Calculated properties

## MgY₃N (Pm-3m), neutral Mg antisite on the Y site, 40-atom cell
AM05 results
density of states N(E) averaged over approximately EF ± 0.4 eV: 0.851 states/eV per atom

## TaCoTe2 (P21/c), Se substituting for Te (5-fold site), 1 in 16
optB88-vdW results
density of states N(E) averaged over approximately EF ± 0.4 eV: 0.710 states/eV per atom

## Pt₇Cu₅ (Pmm2), Co substituting for Pt (site 5 of 5), 4.76% Co
r²SCAN+rVV10 results
density of states N(E) averaged over approximately EF ± 0.4 eV: 0.666 states/eV per atom
spin polarization near EF: -5.89 %
largest local magnetic moment (spin contribution): 2.267 μB

## LaScP (I4/mmm), Zr substituting for Sc, 25% Zr
PBEsol results
density of states N(E) averaged over approximately EF ± 0.4 eV: 1.169 states/eV per atom

## WP2 (C2/m), neutral P interstitial, 36-atom cell
HSE06 results
density of states N(E) averaged over approximately EF ± 0.4 eV: 0.218 states/eV per atom

## Ti₅V₃C₄ (Cm), neutral vacant C site (site 1 of 4), 36-atom cell
r2SCAN results
density of states N(E) averaged over approximately EF ± 0.4 eV: 0.746 states/eV per atom

## Ba2CaYTe4 (P2/m), neutral Ca-on-Y antisite, 32-atom cell
AM05 results
density of states N(E) averaged over approximately EF ± 0.4 eV: 0.276 states/eV per atom

## Hf₂NbS₃Te₃ (P3m1), neutral vacant Te site (site 3 of 3), 36-atom cell
v2-sregTM results
density of states N(E) averaged over approximately EF ± 0.4 eV: 0.497 states/eV per atom

## TiHf₄NbC₆ (P3m1), O substituting for C (site 1 of 6), 1 in 24
r2SCAN results
density of states N(E) averaged over approximately EF ± 0.4 eV: 0.186 states/eV per atom

## Pt₂ZnGa₂ (P-3m1), Ag substituting for Zn, 1 in 6
optB86b-vdW results
density of states N(E) averaged over approximately EF ± 0.4 eV: 0.325 states/eV per atom

## WPd₁₂ (Im-3), Co substituting for Pd, 1 in 24
PBEsol results
density of states N(E) averaged over approximately EF ± 0.4 eV: 1.067 states/eV per atom
spin polarization near EF: -10.88 %
total spin magnetic moment of the cell: 2.641 μB
largest local magnetic moment (spin contribution): 1.955 μB

## Ta₅Si (Cmmm)
PBEsol results
density of states N(E) averaged over approximately EF ± 0.4 eV: 0.823 states/eV per atom